| Formula | System | Functional | Remark | Result |
|---|---|---|---|---|
| Al/Sc-terminated Al3Sc(111) with one Sc atom 2.6 Å below the surface replaced by O | O displaced from the lattice site after relaxation | r2SCAN+rVV10 on rescaled rev-vdW-DF2 geometries | the same calculation in rev-vdW-DF2 missed its lab check on pure metals; metastable, as the impurity lies lower away from the site | ΔE for host + H2O(g) → host with O replacing one Sc + H2(g) + Sc(s) 1.38 eV; energy change on moving the impurity to this site from an equivalent site 4.9 Å below the surface -0.55 eV |
| As in place of one Si atom 5.1 Å below the Si/Ti-terminated Ti5Si3(0001) surface | - | BEEF-vdW on rescaled rev-vdW-DF2 geometries | the same calculation in rev-vdW-DF2 missed its lab check on pure metals | reaction energy of As-for-Si substitution by AsH3 gas, with 3/2 H2(g) and solid Si as by-products -1.01 eV |
| Pt-substituted Rh(111) (one host atom replaced in the top layer) | - | rev-vdW-DF2 | this method missed its lab check on pure metals | substitution energy of Pt for Rh relative to bulk Pt and bulk Rh -0.41 eV; energy change on moving the impurity to this site from an equivalent site 4.3 Å below the surface -0.34 eV |
| Ti_Ni in δ-Ni2Si(100) (Ni-terminated, 4.4 Å below the surface) | axis convention b < a < c | r2SCAN+rVV10 on rescaled rev-vdW-DF2 geometries | the same calculation in rev-vdW-DF2 missed its lab check on pure metals; the clean slab may be magnetic | energy to replace one nickel atom with titanium, using solid titanium and ferromagnetic solid nickel as reservoirs 0.24 eV |
| Si-terminated NbSi2(10-12) with one Nb atom 1.2 Å below the surface replaced by S | S displaced from the lattice site after relaxation | r2SCAN+rVV10 on rescaled rev-vdW-DF2 geometries | the same calculation in rev-vdW-DF2 missed its lab check on pure metals; metastable, as the impurity lies lower away from the site | ΔE for host + H2S(g) → host with S replacing one Nb + H2(g) + Nb(s) 1.78 eV; energy change on moving the impurity to this site from an equivalent site 4.1 Å below the surface -2.59 eV |
| Al/Ni-terminated NiAl(110) with one Ni atom 0.2 Å below the surface replaced by Pt | - | BEEF-vdW on rescaled rev-vdW-DF2 geometries | the same calculation in rev-vdW-DF2 missed its lab check on pure metals | energy to replace one nickel atom with platinum, using solid platinum and ferromagnetic solid nickel as reservoirs -1.06 eV; energy change on moving the impurity to this site from an equivalent site 4.2 Å below the surface -0.65 eV |
| Ti_Al defect 4.7 Å below the Al(111) surface | - | r2SCAN+rVV10 on rescaled rev-vdW-DF2 geometries | the same calculation in rev-vdW-DF2 missed its lab check on pure metals | substitution energy of Ti for Al relative to bulk Ti and bulk Al -1.34 eV |
| single Pt-for-Al substitution in the terminating Al plane of RuAl(100) | - | RPBE on rescaled rev-vdW-DF2 geometries | the same calculation in rev-vdW-DF2 missed its lab check on pure metals | substitution energy of Pt for Al relative to bulk Pt and bulk Al 1.05 eV; energy change on moving the impurity to this site from an equivalent site 5.8 Å below the surface -0.73 eV |
| Zn in place of one Mo atom 1.2 Å below the Si-terminated hexagonal MoSi2(10-11) surface | Zn relaxes off the site | BEEF-vdW on rescaled rev-vdW-DF2 geometries | the same calculation in rev-vdW-DF2 missed its lab check on pure metals | substitution energy of Zn for Mo relative to bulk Zn and bulk Mo 1.68 eV; energy change on moving the impurity to this site from an equivalent site 4.6 Å below the surface -1.78 eV |
| F_Mo defect 2.5 Å below the Mo(111) surface | F displaced from the lattice site after relaxation | RPBE on rescaled rev-vdW-DF2 geometries | the same calculation in rev-vdW-DF2 missed its lab check on pure metals; a host atom moved far off its site; metastable, as a structure with a displaced host atom lies over 1 eV lower | incorporation energy of F in place of Mo (F supplied by gaseous HF minus ½ H2, displaced atom going to crystalline Mo) 3.91 eV; energy change on moving the impurity to this site from an equivalent site 5.2 Å below the surface -0.23 eV |
| Cl substituting for one Co atom at a depth of 3.0 Å in Co/Si-terminated CoSi(100) | Cl displaced from the lattice site after relaxation | RPBE on rescaled rev-vdW-DF2 geometries | the same calculation in rev-vdW-DF2 missed its lab check on pure metals; the clean slab may be magnetic | formation energy of substitutional Cl on the Co site, with μ_Cl from gas-phase HCl − ½ H2 and μ_Co from ferromagnetic bulk Co 5.79 eV |
| Hf-substituted PtSi(011) (Si-terminated, one Si → Hf, site depth 5.1 Å) | axis convention b < a < c | BEEF-vdW on rescaled rev-vdW-DF2 geometries | the same calculation in rev-vdW-DF2 missed its lab check on pure metals | substitution energy of Hf for Si relative to bulk Hf and bulk Si 0.21 eV |